[HSE06 on r²SCAN geometries] boron nitride (space group F-43m, no. 216), coherent twin boundary with (111) as the twin plane, rotation twin, 3% tensile strain normal to the plane, including the work done against that constant stress, repeat distance 34 Å (remark: not checked against measurements): calculated bandgap of the fault-free crystal = 5.712 eV
[optB88-vdW//r²SCAN+rVV10] dehydrated a-SiO₂ (1.4 free OH nm⁻², strained and exposed Si), inhibitor layer of aniline (bound by aniline → C6H6N* + H*, opening a bond of the surface), surface cell area 1.45 nm² (remark: r2SCAN+rVV10 missed its lab check on layers' densities and losses; one patch of a glass that a learned potential made; sensitive to the site; the slab has a lower form): reaction energy per added molecule from 0 to 0.7 per nm² = -2.59 eV
[DD-r²SCAN] monoclinic HfO2 (space group P21/c), N on O's site next to interstitial H, on the O site with 3 Hf neighbours at a mean 2.08 Å, net spin 1 μB at charge +3 and 0 μB at charge +2, in a metastable form at charge +3 (remark: it has rearranged away from the named sites; one charge is never the lowest (negative U); the pair isn't bound at some charges; the carrier changes its orbital on the way; the host also self-traps holes; such barriers missed their lab check, and real ones can be far lower): Marcus activation energy for hole capture by the defect in charge state +2 = 0.04 eV
[harmonic transition-state theory on r²SCAN+rVV10//rev-vdW-DF2] the reaction CHCHCHCHCHCC* → CCHCHCHCHCC* + H* on Mo(110) (remark: the same calculation in rev-vdW-DF2 missed its lab check on barriers): log10 of the rate constant of the forward reaction in s⁻¹ at 200 °C = 8.0, log10 of the rate constant of the forward reaction in s⁻¹ at 300 °C = 8.9, log10 of the rate constant of the forward reaction in s⁻¹ at 400 °C = 9.5, log10 of the reverse rate coefficient in s⁻¹ per surface site at 300 °C, for unit coverages of the reacting species = 4.8
[r2SCAN meta-GGA] amorphous phase of InGaZnO₄ (3 K/ps quench), O atom (bonded to 4 Zn; 3.04 Å from the defect) at interstitial H (charge -1; as H on metal; nearest metals Zn at 1.6 Å, Zn at 1.7 Å, Ga at 2.7 Å, In at 2.9 Å and In at 3.3 Å) (remark: not checked against measurements; a learned potential made the glass; usually not the lowest form at this charge; without the cell's charged background, about 0.2 eV higher per unit of positive charge; with the core hole its sign may differ): initial-state O 1s core-level binding energy shift relative to the O average in the defect-free film = -0.19 eV, O 1s binding energy shift in the initial-state approximation, relative to the same atom without the defect = 0.18 eV
[r²SCAN+rVV10//rev-vdW-DF2] the reaction Si(CH3)2(OH)* → Si(CH3)2* + OH* on Ru(0001) (remark: the same calculation in rev-vdW-DF2 missed its lab check): activation energy (Ea) relative to the adsorbed reactant state = 0.78 eV
[transition-state theory on HSE06-D3(BJ) on r²SCAN+rVV10 geometries] one H2O molecule on free-standing pristine monolayer InSe (remark: not checked against measurements; bonds of the sheet break open; rough, by a factor of ten or more; no tunnelling): per-pore rate of crossing the membrane barrier as log₁₀(r/s⁻¹), from the free gas at 25 °C and 1 bar = -24.9, per-pore rate of crossing the membrane barrier as log₁₀(r/s⁻¹), from the free gas at 400 °C and 1 bar = -8.6
[GGA-PBEsol] zinc- and titanium-codoped wurtzite AlN, with 12.5% and 12.5% of cation sites occupied, respectively, 0 GPa, one Al₃₆Zn₆Ti₆N₄₈ quasirandom supercell, spatially uniform +P to −P switching through P6_3/mmc (remark: not checked against measurements): polarisation switching barrier = 128.7 meV per formula unit, E_reversed − E_initial (dopants fixed in place) = -4.0 meV per formula unit, ferroelectric polarization Ps along c, half of the total reversal 2P_s = 128.3 μC cm⁻²
[r²SCAN+rVV10] epitaxial Ti strained to the in-plane lattice of Rh(111), 1 ML thick (remark: the slab's magnetism may be an artefact): work function (WF) = 4.38 eV, shortest bond from the contact layer to a substrate Rh atom = 2.64 Å, average Bader charge of the first-layer atoms = 0.49 e, magnitude of the Hirshfeld spin moment per top-layer atom = 1.26 μB, εd − EF (top layer) = 1.32 eV
[DFT-LDA] m-phase HfO₂ (P21/c) containing aluminum at 12.5% and niobium at 12.5% of all cations, relaxed lattice parameters and positions (zero stress), one Hf₂₄Al₄Nb₄O₆₄ SQS, no configurational averaging (remark: not checked against measurements): direction-averaged optical permittivity = 5.11
[r²SCAN+rVV10//rev-vdW-DF2] CH₃O* dissociation to HCHO* + H* at the (211) surface of iridium (remark: the same calculation in rev-vdW-DF2 missed its lab check): activation energy (Ea) relative to the adsorbed reactant state = 0.40 eV
[rev-vdW-DF2] Al(CH₃)/Al₃Ta(110) (Al-terminated) (remark: this method missed its lab check): formation energy with Al(s), CH₄(g) and H₂(g) as reference states = 0.64 eV
[r²SCAN-D4//ωB97X-D3(BJ)] gas-phase dissociative ionization e⁻ + CuH(acac) → Cu(acac) + H⁺ + 2 e⁻, acac: acetylacetonato (remark: not checked against measurements): thermochemical reaction threshold ΔE(0 K) = 15.86 eV
[PBEsol at r²SCAN's lattice] diamond cubic silicon, H at an interstitial site (Hᵢ), charge -1, C3v symmetry, local vibrational mode: the highest of 2, mainly a stretch of Si-H (remark: may depend on the cell's size and k-points; rough, as the stretch pulls hard on its neighbours): harmonic wavenumber = 927 cm^-1
[r²SCAN+rVV10//rev-vdW-DF2] reaction 11 Al3Ti(s) + Ti(CH3CH(CH3)O)4(g) → 4/3 Al2O3(s) + 12 TiC(s) + 91/3 Al(s) + 14 H2(g) (remark: this method missed its lab check, putting depositions too far uphill): reaction energy from total electronic energies = -8.82 eV, ΔrG at 200 °C, pi = 1 bar for every gas = -19.31 eV, ΔrG at 300 °C, pi = 1 bar for every gas = -20.80 eV, ΔrG at 400 °C, pi = 1 bar for every gas = -22.31 eV
[RPBE on r²SCAN geometries] WSi2 (space group I4/mmm), Sn on Si's site (remark: not checked against measurements; may not be converged with the cell's size): solution energy of Sn relative to bulk Sn and bulk Si = 2.29 eV